First-principles data

[rev-vdW-DF2] dissociation of SiHI2* into SiI2* and H* on the Si-terminated TiSi(210) surface (lattice parameters b < c < a) (remark: this method missed its lab check; a bond is so stretched that an adsorbate may be little more than its pieces; the barrier may be far too high, as the path may not begin at the reactant's lowest pose): E_a from the adsorbed reactant = 0.58 eV
[hybrid DFT (HSE06)] N_O in amorphous In-Ga oxide (In:Ga = 2:1), mean across sites (remark: a learned potential made the glass; not checked against measurements, and a related check on crystals missed; the RPA puts such levels lower in energy): (−/+) level's depth below the conduction band minimum = 0.53 eV
[rev-vdW-DF2] CH3CHO* on Al/Rh-terminated RhAl(110) (remark: this method missed its lab check on binding energies): ΔG_ads (harmonic approximation, 200 °C, 10 Pa) = 0.33 eV, ΔG_ads (harmonic approximation, 300 °C, 10 Pa) = 0.60 eV, ΔG_ads (harmonic approximation, 400 °C, 10 Pa) = 0.87 eV
[LAK with a full core hole on r²SCAN geometries] amorphous mixed oxide of indium, gallium and zinc in the atomic proportions 5:1:6, O atom (neighbours Zn at 1.93 Å (which has 4 O), Zn at 1.94 Å (5 O), Zn at 1.94 Å (4 O), Zn at 2.10 Å (5 O)), quenched, defect-free, sample ID 1, 1 eV broadening applied, energy calibrant: measured ZnO peak (remark: not checked against measurements; a learned potential made the glass): maximum cross-section σ_max of the 1st of 2 O K-edge absorption peaks = 1.24 Mb, oxygen K-edge photoabsorption cross section at peak 2 of 2 = 1.05 Mb
[r²SCAN+rVV10] otherwise clean silicon(001)-2×1, strained by +3.0% in-plane, reaction PH2* → PH* + H* (decomposition of an adsorbed fragment; the group's H moves to a surface Si atom that is two bonds from its site, and its P atom bonds to a surface Si atom that is two bonds from its site) at the two atoms of one dimer (Si-PH2 and Si-H), in-plane supercell area 2.51 nm² (remark: a bare dimer is flat rather than buckled in some state; a structure isn't fully relaxed; its electronic state is in doubt; on this stretched face a flat dimer may be lower): zero-point energy correction to the reaction energy = 0.00 eV
[CCSD(T)//ωB97X-D3(BJ)] gaseous Al(CF3)Cl2, name: dichloro(trifluoromethyl)aluminium: IE_v = 12.02 eV, adiabatic IE = 10.67 eV
[RPBE ΔSCF on r²SCAN+rVV10 geometries] bare W(110), Cl atom (in Cl2MoO; bonded to Mo, and to W of the surface) of the adsorbed product of the step MoO2Cl2 → MoOCl2* + O*, coverage 0.88 per nm² (remark: not checked against measurements; the product may have lower forms): Cl 2p3/2 binding energy plus the adsorbate-free surface's work function minus the 2p3/2 binding energy of Cl bonded to Mo in gaseous MoO2Cl2 = -3.06 eV
[r²SCAN on HSE06 geometries] 4H-SiC (P63mc), native C interstitial (C_i), 4H polytype, charge -1, spin 1/2, about Cs symmetry, nucleus: C with 4 Si at 1.86 to 1.89 Å, 2.79 Å from the atom with the most spin, mean of 2 alike (remark: in a test radical the isotropic part was over 25% off the all-electron value): ¹³C Fermi contact term a = 17.3 MHz, ¹³C anisotropic hyperfine parameter b (A∥ = a + 2b) = 2.54 MHz
[ωB97X-D3(BJ)] gaseous Mo(NtBu)Me2, name: (tert-butylimido)dimethylmolybdenum: molybdenum–nitrogen distance = 1.708 Å, distance from the Mo centre to the nearest ligand C atom = 2.125 Å, longest Mo–C distance from the central atom to a ligand = 2.154 Å, C–Mo–C angle = 122 deg, smallest angle subtended at molybdenum by its carbon and nitrogen neighbours = 113 deg, largest ∠C–Mo–N = 125 deg
[harmonic transition-state theory on optB88-vdW//rev-vdW-DF2] the reaction CH3C(C)N* → CH3CC* + N* on Mo(321) (remark: the same calculation in rev-vdW-DF2 missed its lab check on barriers): log10(k_1/s⁻¹), forward step, T = 200 °C = 3.8, log10(k_1/s⁻¹), forward step, T = 300 °C = 5.4, log10(k_1/s⁻¹), forward step, T = 400 °C = 6.5, log10 of the reverse rate constant in s⁻¹ at 300 °C, per site at unit coverages = -2.0
[transition-state theory on HSE06-D3(BJ)//r²SCAN+rVV10] amorphous Si3N4 with 4.3 NH2 and 4.3 NH per 100 Å² of surface, RuO4 adsorbed on a full inhibitor layer of 2,2,6,6-tetramethyl-3,5-heptanedione (enol) (bound by Hthd + NH2* → C11H19O2* + NH3; 1.7 per nm²), less one molecule per cell,, in-plane cell area 1.16 nm² (remark: not checked against measurements; one patch of a glass that a learned potential made; the reference layer relaxed to a lower form; the slab has a lower form; with estimated vibrations): Arrhenius desorption activation energy of the intact molecule at 250 °C = 0.60 eV, common logarithm of k_des in s⁻¹ for the molecularly adsorbed species leaving intact at 150 °C = 8.2, common logarithm of k_des in s⁻¹ for the molecularly adsorbed species leaving intact at 250 °C = 9.6, common logarithm of k_des in s⁻¹ for the molecularly adsorbed species leaving intact at 350 °C = 10.5
[ωB97M-V/SMD//B3LYP-D4] aqueous hydrolysis of the Si-O bond of Si(NHSiH3)(OSiH3)(OH)-OSiH3 (SiON cluster model) assisted by H3PO4, extra explicit waters: 3, etchant: 1 M, mechanism: associative (remark: this method missed its lab check): ΔE‡_elec(gas) contribution to ΔG‡ (25 °C) = 87.7 kJ/mol, implicit-solvent correction to the activation free energy at 25 °C = -84.4 kJ/mol, vibrational zero-point term in the activation Gibbs energy at T = 25 °C = 11.5 kJ/mol, finite-temperature enthalpy correction to the Gibbs free energy barrier (without ZPVE) at 25 °C = -5.3 kJ/mol, −TΔS‡ at 25 °C = 69.6 kJ/mol